Computed values

Formula  Symmetry  Functional  Remark  top zone-centre optical mode [cm⁻¹]
tetragonal MoNi  P4/mmm, #123  SevenNet-l3i5 (machine-learned potential)  without LO-TO splitting  257
monoclinic Ni3Sn2Sb2  C2/m, #12  PET-OMat-S (machine-learned potential)  without LO-TO splitting  229
rhombohedral ScZnAlO4  R3m, #160  r2SCAN  without LO-TO splitting  711
MnAuZn2  P4/mmm  PET-OMat-S (machine-learned potential)  without LO-TO splitting  214
monoclinic InGa3Se4  Cm, #8  SevenNet-0+D3(BJ) (machine-learned potential)  without LO-TO splitting  275
Nb2CO  P-6m2  SevenNet-0 (machine-learned potential)  without LO-TO splitting  516
rhombohedral Li2CuAlAs2  R3m, #160  PET-MAD-S 1.6 (machine-learned potential)  without LO-TO splitting  444
orthorhombic WGeSi  Cmcm, #63  LDA  without LO-TO splitting  389
rhombohedral CdGePAs  R3m, #160  SevenNet-l3i5 (machine-learned potential)  without LO-TO splitting  334
Fe2PtPd  Pmmm  PBEsol  without LO-TO splitting  245
rhombohedral Mg2HgZnTe4  R3m, #160  PBE  without LO-TO splitting  268
trigonal Zr3CN2  P-3m1, #164  PET-MAD-S 1.6 (machine-learned potential)  without LO-TO splitting  537